First-principles data

r2SCAN+D3(BJ) predicts that SnCu₂Cl₆ in R3 has a hole mass (harmonic mean over directions) of 3.612 m_e.
PBEsol gives In₃Hg₂Li₃Te₈ in P4̄ a hole mass (harmonic mean over directions) of 0.248 m_e, a shear modulus (Hill average) of 11.14 GPa, a Young's modulus (Hill average) of 29.64 GPa, an elastic constant C11 of 37.55 GPa and an elastic constant C12 of 23.62 GPa.
r2SCAN+rVV10+SOC predicts that Hf₃Si₄C₇ in R3m has a hole mass (harmonic mean over directions) of 1.537 m_e.
PBEsol predicts that RbKLiTiOF5 in Imm2 has a hole mass (harmonic mean over directions) of 3.017 m_e, a shear modulus (Hill average) of 22.38 GPa, a Young's modulus (Hill average) of 57.81 GPa, a Poisson's ratio (Hill average) of 0.292 and a longitudinal speed of sound in a polycrystal of 4.600 km/s.
mBEEF gives MgNaRbSe₂ in I4̄m2 a hole mass (harmonic mean over directions) of 1.385 m_e.
LDA gives Hg2Zn3S5 in R3m a hole mass (harmonic mean over directions) of 0.233 m_e.
r2SCAN gives Ag3NbSeTe3 in R3m a hole mass (harmonic mean over directions) of 0.467 m_e.
HSE06 gives LaHTeS in Pm a hole mass (harmonic mean over directions) of 0.607 m_e, a shear modulus (Hill average) of 14.87 GPa, a Young's modulus (Hill average) of 37.90 GPa, a highest zone-centre vibration of the computed cell of 2639 cm⁻¹, a Poisson's ratio (Hill average) of 0.275 and a longitudinal speed of sound in a polycrystal of 3.198 km/s.
BEEF-vdW predicts that Ag₂SiSeTe₂ in Cmc2₁ has a hole mass (harmonic mean over directions) of 0.593 m_e.
AM05 predicts that LuSbO₄ in I4₁/a (remark: doubtful) has a hole mass (harmonic mean over directions) of 4.623 m_e.
LDA gives AuLaOSe in P4/nmm (remark: doubtful: the gap is so narrow that the bands may be inverted) a hole mass (harmonic mean over directions) of 0.263 m_e.
r2SCAN gives SrLi₄As₂ in R3̄m a hole mass (harmonic mean over directions) of 0.395 m_e.
r2SCAN predicts that Zn₂Cd₃SeTe₄ in R3m has a hole mass (harmonic mean over directions) of 0.241 m_e.
r2SCAN predicts that CuCsC₂ in P4/mmm (remark: doubtful) has a hole mass (harmonic mean over directions) of 0.946 m_e.
rVV10 gives W₂Se₃Te in P6̄m2 (remark: doubtful) a hole mass (harmonic mean over directions) of 0.818 m_e.
PBEsol gives Nb₂KRbO₆ in R3m (remark: doubtful) a hole mass (harmonic mean over directions) of 1.632 m_e.
r2SCAN gives Ag₂RbH₂F in I4/mmm a hole mass (harmonic mean over directions) of 0.261 m_e.
optPBE-vdW gives CdKSbCl₆ in P312 (remark: doubtful) a hole mass (harmonic mean over directions) of 3.552 m_e.
r2SCAN predicts that In2GaAl3P6 in P3m1 has a hole mass (harmonic mean over directions) of 0.352 m_e.
HSE06 predicts that In₂HgCu₂Se₃S₂ in Cm has a hole mass (harmonic mean over directions) of 0.304 m_e and an energy of mixing from Cu2HgIn2S5 and Cu2HgIn2Se5 in the Cm structure of 0.587 meV/atom.
r2SCAN+rVV10 gives Al₂Zn₃O₆ in R3m a hole mass (harmonic mean over directions) of 1.382 m_e.
r2SCAN+D3(BJ)-ATM predicts that PdSrO₃ in C2/m has a hole mass (harmonic mean over directions) of 2.245 m_e.
r2SCAN predicts that AlGaSrTe₄ in P4/nbm has a hole mass (harmonic mean over directions) of 0.554 m_e.
PBEsol gives Sc₃Cd₃Sb₃SeS₂ in Cm (remark: doubtful) a hole mass (harmonic mean over directions) of 1.175 m_e.